r2SCAN+rVV10 predicts that non-polar orthorhombic (Pbcn) HfO2 with S on 6.25% of the anion sites (relaxed lattice, Hf₃₂O₆₀S₄ simulation cell) has an average effective coordination number of Hf of 5.6, an average bond length of Hf of 2.092 angstrom, an average effective coordination number of O of 2.9, an average bond length of O of 2.088 angstrom, an average effective coordination number of S of 3.8 and an average bond length of S of 2.544 angstrom.